DFT results

gaseous ZrMe, name: methylzirconium by ωB97X-D3(BJ) (remark: a ground state's spin is unsure) -> Hirshfeld partial charge on zirconium 0.19 e, q_Hirshfeld(CH₃) -0.19 e, Zr Hirshfeld spin population 0.99, Hirshfeld spin population on CH₃ 0.01
Ge in place of one Ru atom 2.2 Å below the Ru/Si-terminated CsCl-type RuSi(110) surface by RPBE on rescaled rev-vdW-DF2 geometries (remark: the same calculation in rev-vdW-DF2 missed its lab check on pure metals; metastable, as a structure with a displaced host atom lies lower) -> substitutional formation energy E_form (Ge supplied by solid germanium, Ru removed to solid ruthenium) 3.17 eV, seg. energy (ref. like site at depth 4.2 Å, negative favors this site) -0.86 eV
gaseous Cl2, name: chlorine by ωB97X-D3(BJ) -> d(Cl–Cl) 1.982 angstrom
ZrO2 (Pca21), Pd on Zr's site by HSE06 -> nearest-neighbour distance d_NN of Pd (neighbour: O), charge -4 2.05 angstrom, Pd displacement from the ideal lattice site, charge state -4 1.19 angstrom
tetragonal WSi2 (I4/mmm), freestanding NW (wire axis ∥ [001], D = 0.77 nm), periodic W9Si18 cell of 27 atoms, current parallel to the wire at 300 K, weighted by atomic-sphere projections by r2SCAN (remark: magnetic here, unlike the bulk, perhaps spuriously; not relaxed again in its lowest spin state; another spin state competes; the k-mesh may miscount a channel) -> ballistic conductance projected onto the under-coordinated atoms, normalised to the total 93.0 %
the reaction 9/2 Mo(s) + CH3CH2OH(g) → 2 Mo2C(s) + 1/2 MoO2(s) + 3 H2(g) by optB88-vdW//rev-vdW-DF2 (remark: not checked against measurements) -> electronic reaction energy ΔE_r -1.52 eV, Gibbs reaction energy at 200 °C, all gases at 1 bar each -3.05 eV, Gibbs reaction energy at 300 °C, all gases at 1 bar each -3.23 eV, Gibbs reaction energy at 400 °C, all gases at 1 bar each -3.42 eV
am-InGaZnO4, O atom (bonded to 1 Ga and 3 Zn; to 1 In, 1 Ga and 2 Zn without the defect; 2.46 Å from the defect) at interstitial H (charge -1; as a hydroxyl; nearest metals Zn at 2.3 Å, Ga at 2.4 Å, Zn at 2.6 Å, Ga at 2.7 Å and Zn at 2.7 Å) by r2SCAN (remark: not checked against measurements; a learned potential made the glass; the structure isn't a minimum in HSE06; it may ionize in a larger cell; metals trap two of the electrons, and in HSE06 such forms are almost never as stable as charge +1; includes a lasting rearrangement of the glass; without the cell's charged background, about 0.2 eV higher per unit of positive charge; with the core hole its sign may differ) -> initial-state O 1s core-level shift (CLS) from the mean O binding energy in the defect-free film -0.45 eV, initial-state O 1s core-level shift (CLS) from the same atom's binding energy in the pristine structure 0.04 eV
gaseous WF5(SMe)⁻, doublet, anion of: pentafluoro(methanethiolato)tungsten by ωB97X-D3(BJ) -> Hirshfeld partial charge on tungsten 0.62 e, least positive Hirshfeld charge at a single F center -0.31 e, highest net charge on an individual fluorine atom from Hirshfeld population analysis -0.26 e, Hirshfeld charge on the methanethiolato ligand -0.27 e, W Hirshfeld spin population 0.77, lowest Hirshfeld spin population (N_α − N_β) on one F atom 0.03